DFT results

Within r2SCAN+rVV10, La3As2 (R-3m) is found to have a mean Bader atomic volume of lanthanum of 31.5 Å3 and a mean Bader atomic volume of arsenic of 35.2 Å3.

Within r2SCAN meta-GGA, V4Rh3Pt2 (C2/m) is found to have a mean Bader atomic volume of vanadium of 9.7 Å3, a mean Bader atomic volume of rhodium of 16.2 Å3 and a mean Bader atomic volume of platinum of 18.8 Å3.

Within r2SCAN+rVV10, ZnIn2Te4 (P-42m) is found to have a mean Bader atomic volume of zinc of 17.4 Å3, a mean Bader atomic volume of indium of 24.4 Å3 and a mean Bader atomic volume of tellurium of 42.0 Å3.

Within r2SCAN meta-GGA, orthorhombic RuTe2 is found to have a mean Bader atomic volume of ruthenium of 17.7 Å3 and a mean Bader atomic volume of tellurium of 25.8 Å3.

Within r2SCAN meta-GGA, LaPd2Al9 (I41/amd) is found to have a mean Bader atomic volume of lanthanum of 22.9 Å3, a mean Bader atomic volume of palladium of 28.5 Å3 and a mean Bader atomic volume of aluminum of 14.0 Å3.

Within r2SCAN meta-GGA, SnNb3S6 (P63/mcm) is found to have a mean Bader atomic volume of tin of 24.2 Å3, a mean Bader atomic volume of niobium of 13.1 Å3 and a mean Bader atomic volume of sulfur of 24.6 Å3.

Within r2SCAN meta-GGA, La2Pd3Al9 (Cmcm) is found to have a mean Bader atomic volume of lanthanum of 22.0 Å3, a mean Bader atomic volume of palladium of 29.4 Å3 and a mean Bader atomic volume of aluminum of 13.2 Å3.

Rb2Tl2PdO6 (C2/m) was studied in r2SCAN meta-GGA, where its mean Bader atomic volume of rubidium equals 24.2 Å3, its mean Bader atomic volume of thallium equals 16.8 Å3, its mean Bader atomic volume of palladium equals 11.2 Å3 and its mean Bader atomic volume of oxygen equals 14.4 Å3.

Hf6Ni7Ga16 (Fm-3m) was studied in r2SCAN meta-GGA, where its mean Bader atomic volume of hafnium equals 15.2 Å3, its mean Bader atomic volume of nickel equals 13.8 Å3 and its mean Bader atomic volume of gallium equals 14.9 Å3.

Y6Al2Sb (Immm) was studied in r2SCAN meta-GGA, where its mean Bader atomic volume of yttrium equals 23.2 Å3, its mean Bader atomic volume of aluminum equals 34.5 Å3 and its mean Bader atomic volume of antimony equals 45.8 Å3.

C18H14N2O4 (P-1) was studied in r2SCAN+rVV10, where its mean Bader atomic volume of carbon equals 9.5 Å3, its mean Bader atomic volume of hydrogen equals 5.3 Å3, its mean Bader atomic volume of oxygen equals 17.8 Å3 and its mean Bader atomic volume of nitrogen equals 13.6 Å3.

Within r2SCAN meta-GGA, KNa2InF6 (R3) is found to have a mean Bader atomic volume of potassium of 19.3 Å3, a mean Bader atomic volume of sodium of 8.4 Å3, a mean Bader atomic volume of indium of 11.6 Å3 and a mean Bader atomic volume of fluorine of 17.5 Å3.

Na2V(SO4)F3 (P-1) was studied in r2SCAN+U, where its mean Bader atomic volume of sodium equals 8.6 Å3, its mean Bader atomic volume of vanadium equals 7.8 Å3, its mean Bader atomic volume of sulfur equals 3.5 Å3, its mean Bader atomic volume of oxygen equals 15.9 Å3 and its mean Bader atomic volume of fluorine equals 14.9 Å3.

Within r2SCAN meta-GGA, Y3Rh9Ga3Si2 (P-62m) is found to have a mean Bader atomic volume of yttrium of 13.6 Å3, a mean Bader atomic volume of rhodium of 18.6 Å3, a mean Bader atomic volume of gallium of 12.8 Å3 and a mean Bader atomic volume of silicon of 10.0 Å3.

SrCd2P2 (P-3m1) was studied in r2SCAN meta-GGA, where its mean Bader atomic volume of strontium equals 19.1 Å3, its mean Bader atomic volume of cadmium equals 20.8 Å3 and its mean Bader atomic volume of phosphorus equals 29.6 Å3.

Within r2SCAN+rVV10, Rb2U2NpS6 (C2/m) is found to have a mean Bader atomic volume of rubidium of 28.9 Å3, a mean Bader atomic volume of uranium of 20.8 Å3, a mean Bader atomic volume of neptunium of 21.1 Å3 and a mean Bader atomic volume of sulfur of 33.4 Å3.

Within r2SCAN+rVV10, Cs3Sb2 (C2/c) is found to have a mean Bader atomic volume of cesium of 42.0 Å3 and a mean Bader atomic volume of antimony of 55.9 Å3.

PBr5 (Pbcm) was studied in r2SCAN+rVV10, where its mean Bader atomic volume of phosphorus equals 13.3 Å3 and its mean Bader atomic volume of bromine equals 36.3 Å3.

Within r2SCAN meta-GGA, scheelite-type CsTcO4 (I41/a) is found to have a mean Bader atomic volume of cesium of 36.1 Å3, a mean Bader atomic volume of technetium of 11.3 Å3 and a mean Bader atomic volume of oxygen of 19.6 Å3.

Within r2SCAN+U, CsMo(SO4)2 (P-3) is found to have a mean Bader atomic volume of cesium of 36.2 Å3, a mean Bader atomic volume of molybdenum of 12.6 Å3, a mean Bader atomic volume of sulfur of 3.5 Å3 and a mean Bader atomic volume of oxygen of 15.9 Å3.

Within r2SCAN meta-GGA, RhCuAl2 (Cmme) is found to have a mean Bader atomic volume of rhodium of 25.2 Å3, a mean Bader atomic volume of copper of 15.2 Å3 and a mean Bader atomic volume of aluminum of 6.2 Å3.

BaGe2P2 (P42mc) was studied in r2SCAN meta-GGA, where its mean Bader atomic volume of barium equals 27.2 Å3, its mean Bader atomic volume of germanium equals 20.1 Å3 and its mean Bader atomic volume of phosphorus equals 28.9 Å3.

Within r2SCAN meta-GGA, V6Mo (R-3) is found to have a mean Bader atomic volume of vanadium of 12.8 Å3 and a mean Bader atomic volume of molybdenum of 18.3 Å3.

Within r2SCAN meta-GGA, Ga6(BO3)5F3 (P63/m) is found to have a mean Bader atomic volume of gallium of 6.8 Å3, a mean Bader atomic volume of boron of 1.6 Å3, a mean Bader atomic volume of oxygen of 13.1 Å3 and a mean Bader atomic volume of fluorine of 12.1 Å3.